DFT results

[HSE06] Ti4C3Bi (P63/mmc, #194), hafnium-on-titanium substitution (Hf(Ti)) (6-fold site), 12.5% Hf substitution: electronic DOS in a window of about ±0.4 eV centered on the Fermi energy = 0.379 states/eV per atom